{"formula": "Li7TaO6", "sg": "R3", "case": "+2.4% biaxial strain in the (0001) plane", "xc": "hybrid DFT (HSE06)", "calculated band gap Eg [eV]": 5.59}
{"formula": "rhombohedral Ce2TeH4", "sg": "R-3m", "xc": "DFT-PBEsol", "C13 [GPa]": 29.29, "C33 [GPa]": 142.2, "C44 [GPa]": 31.98, "maximum site-projected spin moment [Bohr magnetons]": 0.792, "νH": 0.242, "polycrystalline longitudinal sound velocity [km s⁻¹]": 4.416}
{"formula": "orthorhombic barium calcium beryllium antimonide BaCaBeSb2", "sg": "Cmc21", "case": "+1.6% biaxial strain parallel to (100)", "xc": "hybrid DFT (HSE06)", "calculated smallest valence-to-conduction band gap at the same k-point [eV]": 1.005}
{"formula": "monoclinic Si3C", "sg": "C2/m", "xc": "DFT (r2SCAN)", "volume per atom [A^3/atom]": 14.9}
{"formula": "hexagonal fluorine (F)", "sg": "P63/m", "case": "at 2 gigapascals", "xc": "evGW@r²SCAN", "calculated band gap Eg [eV]": 13.64}
{"formula": "tetragonal beryllium mercury sulfide BeHgS2", "sg": "P-4m2", "case": "-0.75% uniaxial deformation along [001]", "xc": "DFT (r2SCAN)", "total energy per atom referenced to zero strain [meV atom⁻¹]": 0.241, "uniaxial stress (tension positive) [GPa]": -0.509}
{"formula": "trigonal TaWSe3Te", "sg": "P3m1", "xc": "rMS-RPBEl", "near-Fermi-level density of states (DOS, window half-width ≈ 0.2 eV) [states/eV per atom]": 0.549}
{"formula": "hexagonal quicklime (CaO)", "sg": "P63/mmc", "case": "-0.75% biaxial strain parallel to (0001)", "experiment": "unstrained CaO (NaCl structure, Fm-3m): smallest direct gap = 6.88 eV (2 K, at X)", "xc": "DFT-PBEsol", "calculated smallest valence-to-conduction band gap at the same k-point [eV]": 3.475}
{"formula": "tetragonal Ga4NP2As", "sg": "I-42m", "xc": "DFT-PBEsol", "volume per atom [A^3/atom]": 18.0}
{"formula": "hexagonal Y2ZrAl6 intermetallic", "sg": "P6/mmm", "xc": "DFT-PBEsol", "volume per atom [A^3/atom]": 19.4}
{"formula": "PbHg4SeTe4", "sg": "R3m", "xc": "DFT-PBEsol", "calculated band gap Eg [eV]": 0.00}
{"formula": "monoclinic Mg2ScPd2 intermetallic", "sg": "C2/m", "case": "-0.8% uniaxial deformation along [001]", "xc": "DFT (r2SCAN)", "lowest zone-center optical phonon frequency (negative if imaginary) [cm⁻¹]": 81.70}